Calculated properties

[r2SCAN] β-silicon carbide, silicon-site rhodium, most stable geometry for each charge state (remark: not checked against measurements): diagonal component of the isotropic elastic dipole tensor, P_11 = P_22 = P_33 (charge state +1, E_F at VBM, positive for lattice expansion) = 6.3 eV
[HSE06] zinc-blende SiGe, silicon-site hafnium, atomically ordered alloy, global-minimum geometry for each charge state q (remark: not checked against measurements): isotropic elastic dipole in charge state 0 (positive for lattice expansion) = 8.3 eV
[r2SCAN] Cu [Fm-3m], Ge on Cu's site (remark: the same calculation in PBEsol missed its lab check): diagonal component of the isotropic elastic dipole tensor, P_11 = P_22 = P_33 (positive for lattice expansion) = 3.7 eV
[HSE06] zinc-blende gallium arsenide [#216], gallium-site tin, most stable geometry for each charge state: diagonal component of the isotropic elastic dipole tensor, P_11 = P_22 = P_33 (charge state +1, E_F at VBM, positive for lattice expansion) = 5.4 eV
[RPBE] Nb [Im-3m], Sb on Nb's site (remark: the same calculation in PBEsol missed its lab check): diagonal component of the isotropic elastic dipole tensor, P_11 = P_22 = P_33 (positive for lattice expansion) = 2.6 eV
[r2SCAN] diamond cubic Si [Fd-3m], interstitial Rh, in its lowest form at each charge: diagonal component of the isotropic elastic dipole tensor, P_11 = P_22 = P_33 (charge state +1, E_F at VBM, positive for lattice expansion) = 2.7 eV
[PBEsol] B2 RuAl [Pm-3m], Rh on Al's site (remark: not checked against measurements): diagonal component of the isotropic elastic dipole tensor, P_11 = P_22 = P_33 (positive for lattice expansion) = 2.3 eV
[r2SCAN] fcc aluminum, substitutional manganese impurity (remark: the same calculation in PBEsol missed its lab check): diagonal component of the isotropic elastic dipole tensor, P_11 = P_22 = P_33 (positive for lattice expansion) = -2.3 eV